Crystal & Symmetry & System & Functional & Calculated band gap [eV] \\
\hline
hexagonal Au$_2$Ag$_7$ & #189 & - & HSE12s & 0.00 \\
monoclinic Y$_6$SiC$_2$I$_6$ & #12 & - & HSE06+D3(BJ) & 1.00 \\
Ti3Au5 & P4/mmm & (110) surface, 4.8 Å film & HSE06 & 0.00 \\
monoclinic ZrTeSe$_4$ & #12 & sheet, 1L nanosheet & HSE06+D3 & 1.45 \\
Sc3FeGa3Sn2 & P-62m & (10-10) surface, 12.0 Å film & HSE06 & 0.00 \\
tetragonal Zr$_2$Sn & #129 & - & r2SCAN & 0.00 \\
orthorhombic Sn$_5$Ge$_3$O$_8$ & #25 & sheet, 1L nanosheet & TM & 1.29 \\
triclinic Zr$_4$CoRu$_3$Si$_4$ & #2 & - & HSE06 & 0.00 \\